DFT results

GGA-PBEsol predicts that P_S (site 1 of 3) in hexagonal La₃MnGaS₇ (P6₃) (1 in every 14 substituted) (remark: not the ground state; doubtful: the moment doesn't fit the electron count, so bands are partly filled on this k-mesh) has a M_tot per cell of 8.5 Bohr magnetons and a highest spin moment of any atom of 3.719 Bohr magnetons.

r²SCAN predicts that the (111) surface of Ra2Si (Fm-3m) (9.3 Å film) has an EA of 1.95 eV.

r²SCAN gives V_Ga⁰ (site 7 of 8) in trigonal Ga₈P₂As₃Sb₃ (P3m1) (48-site supercell) an average outward displacement of the defect's nearest neighbors of 0.015 angstrom and a maximum change in position of a host atom of 0.164 angstrom.

HISS predicts that a 2D form of rhombohedral NpO₂F₂ (R3̄m) (2L) has a hole effective mass (harmonic mean over directions) of 4.479 mₑ and a highest spin moment of any atom of 0.822 Bohr magnetons.

HSE predicts that Ge_Sn (next to 4 Au and 2 Sb) in tetragonal AuSn₃Sb₂ (I4/mmm) (1 in every 15 substituted) has an electronic DOS in a window of about ±0.4 eV centered on the Fermi energy of 0.389 states/eV per atom.

r²SCAN gives Ge_Ni⁰ in tetragonal BaNiRuGe₂ (I4̄m2) (25-site supercell) an electronic DOS in a window of about ±0.4 eV centered on the Fermi energy of 0.505 states/eV per atom.

LDA gives hexagonal Hf₃RhCo₂Al₃ (P6̄2m) (remark: doubtful: it includes the strain energy of another functional's geometry) a formation energy of -0.68 eV per atom.

r²SCAN gives a neutral Zr vacancy (site 2 of 2) in Zr2Ti2CrN5 (R3m) (40-atom cell, from the pure elements) a defect formation enthalpy ΔHf of 2.47 eV.

BEEF-vdW gives S_N (next to 2 Hf and 4 Y) in tetragonal Y₄HfN₅ (I4/m) (1 in every 15 substituted) an electronic DOS in a window of about ±0.4 eV centered on the Fermi energy of 0.172 states/eV per atom.

r²SCAN gives the tetragonal BaCuBi(110) surface (I4₁md) (thickness t = 5.0 Å) an ionization potential (IP) of 3.49 eV.

r²SCAN gives La_Zn⁰ (site 2 of 3) in tetragonal MgLa₂Pt₃Zn₄ (P4̄m2) (30-atom cell, chemical potentials of the pure elements) a defect formation enthalpy ΔHf of 0.65 eV.

GGA-PBEsol predicts that Ba2Ca2SbBiS (I4mm) (remark: without LO-TO splitting) has a highest phonon wavenumber at q = 0 (without LO–TO splitting) of 382 cm⁻¹.

r2SCAN+D3(BJ)+SOC predicts that the hexagonal LaH₃O₃(0001) surface (P6₃/m) (thickness t = 5.7 Å) has a specific surface energy of 0.86 J/m^2.

rev-vdW-DF2 gives the D022 NbAl₃(100) surface (thickness t = 5.7 Å) (remark: doubtful: it includes the strain energy of another functional's geometry) a specific surface energy of 2.21 J/m^2.

HSE predicts that Pd substituting for V (7-fold site) in V5S4 (I4/m) (1 in 15) (remark: doubtful: the average over energy may be far from the value at the Fermi level itself, and can even change the other way) has an electronic DOS in a window of about ±0.4 eV centered on the Fermi energy of 0.376 states/eV per atom.

SCAN+rVV10 predicts that orthorhombic Mg₅ZnGeO₈ (Immm) has a Mg₆GeO₈–Zn₆GeO₈ mixing energy (Fm3̄m endmembers as reference) of -0.752 meV/atom.

GGA-PBEsol predicts that monoclinic BaSr₂Au₃O₆ (C2/m) has a formation energy of -1.42 eV per atom.

vdW-DF3-opt1 predicts that Cd_Zn (site 1 of 3) in tetragonal RhPd₄Zn₅ (P4/mmm) (1 in every 20 substituted) has an electronic DOS in a window of about ±0.4 eV centered on the Fermi energy of 0.292 states/eV per atom.

GGA-PBEsol gives Pb_Ga in rhombohedral HfZn₃Ga₃ (R3̄m) (1 in every 12 substituted) an electronic DOS in a window of about ±0.4 eV centered on the Fermi energy of 0.263 states/eV per atom.

HSE predicts that a neutral N vacancy (next to 2 Al and 2 Ga) in ScGaAlN3 (Cmc21) (24-atom cell) has a theoretical maximum gap around the Fermi energy of 2.081 eV and a theoretical highest occupied to lowest unoccupied eigenvalue gap of 0.000 eV.

HSE12s predicts that the hexagonal Zr₃PtCu₂Al₃(101̄0) surface (P6̄2m) (thickness t = 11.4 Å) has a theoretical VBM–CBM gap of 0.00 eV.

r²SCAN gives Mo substituting for Al in Fe3Al (Fm-3m) (1 in 8) (remark: doubtful) an electronic DOS in a window of about ±0.4 eV centered on the Fermi energy of 0.736 states/eV per atom, a spin polarisation near the Fermi level of -48.67 %, a M_tot per cell of 57.93 Bohr magnetons and a highest spin moment of any atom of 2.659 Bohr magnetons.

HSE gives F_C (site 6 of 6) in monoclinic Si₂C₃ (Cm) (1 in every 30 substituted) a theoretical maximum gap around the Fermi energy of 1.027 eV, a theoretical highest occupied to lowest unoccupied eigenvalue gap of 1.027 eV, a M_tot per cell of 1 Bohr magnetons and a highest spin moment of any atom of 0.376 Bohr magnetons.

r2SCAN+SOC gives the orthorhombic TiIn(110) surface (Pmma) (thickness t = 10.2 Å) an electronic DOS in a window of about ±0.2 eV centered on the Fermi energy of 0.919 states/eV per atom.

r2SCAN+SOC predicts that As substituting for Ge in WGe2 (I4/mmm) (1 in 18) has an electronic DOS in a window of about ±0.4 eV centered on the Fermi energy of 0.239 states/eV per atom.

r²SCAN predicts that the hexagonal Ru₃Ir(112̄0) surface (P6̄m2) (thickness t = 6.7 Å) has a mean NN distance of 2.560 angstrom, a slab thickness d between the centres of the outermost atoms of 5.183 angstrom and a min. internuclear distance of 2.542 angstrom.

RS-DDH gives orthorhombic YSO (Cmce) a theoretical maximum gap around the Fermi energy of 2.439 eV and a theoretical highest occupied to lowest unoccupied eigenvalue gap of 2.439 eV.

MS1 gives a 2D form of monoclinic ZrPtSSe₃ (Pm) (3L) a theoretical minimum direct energy gap of 0.635 eV.

r2SCAN+rVV10 predicts that Cr_Nb (site 1 of 2) in trigonal ZrNb₂MoS₈ (P3m1) (1 in every 6 substituted) has a spin polarisation near the Fermi level of -45.83 %.

PET-OMat-S (machine-learned potential) predicts that orthorhombic SrPdInGa₃ (Cmcm) has a VRH shear modulus G of 24.46 GPa, a Young's modulus E in the Hill approximation of 63.17 GPa, a highest zone-center phonon frequency of the computed cell of 194.9 cm⁻¹, a ν (Hill average) of 0.291, a longitudinal sound speed in the polycrystalline material of 3.545 km s⁻¹ and a transverse sound velocity vt of the polycrystalline aggregate of 1.924 km s⁻¹.

vdW-DF2 gives Sn4S5SeTe2 (Pm) an electronic DOS in a window of about ±0.4 eV centered on the Fermi energy of 0.235 states/eV per atom.

HSE predicts that CuRu2PtZn (C2/c) has an electronic DOS in a window of about ±0.4 eV centered on the Fermi energy of 0.665 states/eV per atom and a Cu₃PtZn–Ru₃PtZn mixing energy (C2/c endmembers as reference) of 135.6 meV/atom.